Computed values

rev-vdW-DF2 gives NiCp(NO) adsorbed on Ni-terminated δ-Ni2Si(100) (axes b < a < c) precovered with 13.4 Si per nm² (cell cross-section 1.05 nm^2) (remark: an adsorbed state may be short-lived) a d(N–O) in the adsorbate of 1.46 Å.